Computed values

Calculations on Mg$_{2}$La$_{3}$Pt$_{2}$AuIn (Amm2, #38) with r2SCAN+SOC yield a density of states within about 0.2 eV of the Fermi level of 0.690 states/eV per atom. With r²SCAN, we obtain for PtNi$_{3}$(11$\bar{2}$0) (R$\bar{3}$m, #166) (5.2 Å thick) (remark: doubtful: the cell isn't fully relaxed) a density of states within about 0.2 eV of the Fermi level of 0.916 states/eV per atom, a spin polarisation near the Fermi level of -62.75 % and a largest spin moment on one atom of 1.061 μB.